Simulation summary

Compound & Case & Method & Remark & Result \\
\hline
interstitial Si near the interface of SiO2 on Si(001) (model 3) & 5.4 Å into Si from interface 1, 4 Si bonds at q = +2, 4 Si bonds at q = -1 & DFT-HSE06 & one site in one model; one charge is only metastable; the defect moves or rebonds away from this site; this method missed its lab check & unrelaxed charge transition level (-1 → 0, initial-state geometry) with respect to the valence band top of Si 1.13 eV; Franck-Condon relaxation energy in charge state 0 after the vertical transition from -1 0.11 eV; mass-weighted distortion ΔQ (0/-1) 1.9 amu^½ Å \\
a Si vacancy near the interface of Si2N2O on Si(001) & 2.1 Å into the Si from interface 2, at a site bonded to 4 Si & DFT-HSE06 & one site in one model; one charge is only metastable; this method missed its lab check & unrelaxed charge transition level (+2 → +1, initial-state geometry) with respect to the valence band top of Si 0.10 eV; Franck-Condon relaxation energy in charge state +1 after the vertical transition from +2 0.29 eV; mass-weighted distortion ΔQ (+2/+1) 2.5 amu^½ Å \\